Crystal, Symmetry, Case, observed, Functional, Remark, Formation energy [eV per atom]
Ba2IrZnN, P4/mmm, -, -, HSE06, doubtful: it includes the strain energy of another functional's geometry, -0.42
ErScP2O8, I-4m2, -, -, r²SCAN+rVV10, doubtful: it includes the strain energy of another functional's geometry, -3.26
BeP2, C2/c, -, -, r²SCAN+D3(BJ), doubtful: it includes the strain energy of another functional's geometry, -0.40
Ba3NiRu2Ir3Sb5As, P1, -, -, r²SCAN+rVV10, doubtful: it includes the strain energy of another functional's geometry, -0.57
Ru4Pd4Sb3As, P-43m, -, -, PBEsol, -, -0.06
Mg9Si5, P63/m, -, -, r²SCAN+SOC, -, -0.13
Ir2Al8Ge, C2/m, -, -, SCAN+rVV10, doubtful: it includes the strain energy of another functional's geometry, -0.57
Ni4Al, I4/m, -, -, LDA, doubtful: it includes the strain energy of another functional's geometry, -0.36
Cu2NiGeO5, C2/m, -, -, r2SCAN, -, -1.16
Ba8Cu5AuZn2, Fmm2, -, -, HSE06, -, -0.14
Y4SiPTe2, P2/m, -, -, r2SCAN, -, -1.59
Fe5Co4Pd, P4/m, -, -, r²SCAN+rVV10, doubtful: it includes the strain energy of another functional's geometry, -0.16
In3Al2Sb5, R3m, -, -, PBEsol, -, -0.08
Pt2Ag5, C2/m, -, -, MACE-MPA-0 (machine-learned potential), -, 0.01
Zr3SiGe2, C2/c, -, -, HSE06, doubtful: it includes the strain energy of another functional's geometry, -0.94
Ga2AlAsSb2, C222, -, -, PBEsol, -, -0.18
Ag2AlGaTe4, Pc, -, -, SCAN+rVV10, doubtful: it includes the strain energy of another functional's geometry, -0.23
Sc4NiPt3Pd4Zn2Cd2, Fmm2, -, -, MACE-MPA-0 (machine-learned potential), -, -0.77
BaMn2C2, I4/mmm, -, -, SevenNet-0 (machine-learned potential), -, -0.15
V5WRu4, P4/mmm, -, -, LDA, doubtful: it includes the strain energy of another functional's geometry, -0.21
Sc2Al3InTe8, C2/m, -, -, BLYP, doubtful: it includes the strain energy of another functional's geometry, -0.69
Ga3NPSb, Imm2, -, -, PET-MAD-S 1.6 (machine-learned potential), -, -0.13
BaCdCu4O6, C2/m, -, -, MACE-MPA-0 (machine-learned potential), -, -1.04
PtTeSe3S, P1, -, -, LDA, doubtful: it includes the strain energy of another functional's geometry, -0.17
Ag7In6, R-3m, -, -, MACE-MPA-0 (machine-learned potential), -, -0.01
Rb2TaF2Br4, C2/m, -, -, r2SCAN, -, -2.19
TaB2, I41/amd, -, TaB2 (P6/mmm): formation enthalpy = -50 kcal/mol (298 K), r²SCAN+rVV10, -, -0.68
Sb2S3, P21/m, -, "Sb2S3 (violet): formation enthalpy = -33.9 kcal/mol, or -0.294 eV/atom", r²SCAN+D3(BJ), -, -0.33
Al2SiSe, I-42d, -, -, LDA, -, -0.28
HgTlF6, P-1, "2D sheet, 1L", -, r²SCAN+D3(BJ), doubtful: it includes the strain energy of another functional's geometry, -1.46
Ba2ZnBi2, Ibam, -, -, PBEsol, -, -0.78
Ag7Cu2, C2/m, -, -, PBEsol, -, 0.04